{"formula": "CaMg11Ag", "sg": "C2/m", "xc": "r2SCAN", "states at the Fermi level [per eV per atom]": 0.48}
{"formula": "Ag3Al4", "sg": "I4mm", "xc": "r2SCAN", "states at the Fermi level [per eV per atom]": 0.30}
{"formula": "Zr2Ti5Co2Ni", "sg": "P4/mbm", "xc": "r2SCAN", "states at the Fermi level [per eV per atom]": 0.96}
{"formula": "Ba2Pd3ZnGa4", "sg": "P-4m2", "xc": "r2SCAN", "states at the Fermi level [per eV per atom]": 0.53}
{"formula": "BeAlB", "sg": "F-43m", "xc": "r2SCAN", "states at the Fermi level [per eV per atom]": 0.013}
{"formula": "Sc6Mg5Sb", "sg": "Cmmm", "xc": "r2SCAN", "states at the Fermi level [per eV per atom]": 0.77}
{"formula": "TiIr6Zn5", "sg": "Immm", "xc": "r2SCAN", "states at the Fermi level [per eV per atom]": 0.35}
{"formula": "Mg5Rh6Si", "sg": "Cmmm", "xc": "r2SCAN", "states at the Fermi level [per eV per atom]": 0.35}
{"formula": "VCrAl", "sg": "P3m1", "xc": "r2SCAN", "states at the Fermi level [per eV per atom]": 0.41}
{"formula": "NbMnIr6", "sg": "P-6m2", "xc": "r2SCAN", "states at the Fermi level [per eV per atom]": 0.55}
{"formula": "GdRhIn", "sg": "P-62m", "xc": "r2SCAN", "states at the Fermi level [per eV per atom]": 0.61}
{"formula": "Sc3PtZn3Si2", "sg": "P-62m", "xc": "r2SCAN", "states at the Fermi level [per eV per atom]": 0.37}
{"formula": "Ta2Mn3Ni", "sg": "R-3m", "xc": "r2SCAN", "states at the Fermi level [per eV per atom]": 0.88}
{"formula": "La2Pd4Sb3P", "sg": "P-4m2", "xc": "r2SCAN", "states at the Fermi level [per eV per atom]": 0.33}
{"formula": "CaCu8Zn3", "sg": "P3m1", "xc": "r2SCAN", "states at the Fermi level [per eV per atom]": 0.32}
{"formula": "Y3Fe2Sn4", "sg": "P-1", "xc": "r2SCAN", "states at the Fermi level [per eV per atom]": 0.38}
{"formula": "CaLaPd2In4", "sg": "Amm2", "xc": "r2SCAN", "states at the Fermi level [per eV per atom]": 0.44}
{"formula": "ScGaAl", "sg": "Pnma", "xc": "r2SCAN", "states at the Fermi level [per eV per atom]": 0.63}
{"formula": "CaNi6Ge4", "sg": "P-6m2", "xc": "r2SCAN", "states at the Fermi level [per eV per atom]": 0.43}
{"formula": "Cu3Au13", "sg": "Amm2", "xc": "r2SCAN", "states at the Fermi level [per eV per atom]": 0.27}
{"formula": "MgAg2Au9", "sg": "P4/mmm", "xc": "r2SCAN", "states at the Fermi level [per eV per atom]": 0.27}
{"formula": "EuIn4", "sg": "C2/m", "xc": "r2SCAN", "states at the Fermi level [per eV per atom]": 0.37}
{"formula": "ordered W0.5Mo0.5Rh", "sg": "Pmm2", "xc": "r2SCAN", "states at the Fermi level [per eV per atom]": 0.71}
{"formula": "Sr3Ga2Ge4", "sg": "C2/m", "xc": "r2SCAN", "states at the Fermi level [per eV per atom]": 0.41}
{"formula": "BaRh6B4", "sg": "P6/mmm", "xc": "r2SCAN", "states at the Fermi level [per eV per atom]": 0.26}
{"formula": "Ag2InF6", "sg": "P4_2/mnm", "xc": "r2SCAN", "states at the Fermi level [per eV per atom]": 0.32}
{"formula": "YAuGa4", "sg": "Cmcm", "xc": "r2SCAN", "states at the Fermi level [per eV per atom]": 0.31}
{"formula": "Nb6FeRh", "sg": "I4/mmm", "xc": "r2SCAN", "states at the Fermi level [per eV per atom]": 0.83}
{"formula": "Sr2CeI6", "sg": "C2/m", "xc": "r2SCAN+rVV10", "states at the Fermi level [per eV per atom]": 0.43}
{"formula": "CeAuGe", "sg": "P63/mmc", "xc": "r2SCAN", "states at the Fermi level [per eV per atom]": 0.20}
{"formula": "rhodplumsite (Rh3Pb2S2)", "xc": "r2SCAN", "states at the Fermi level [per eV per atom]": 0.50}
{"formula": "ScNbPd14", "sg": "P4/mmm", "xc": "r2SCAN", "states at the Fermi level [per eV per atom]": 0.94}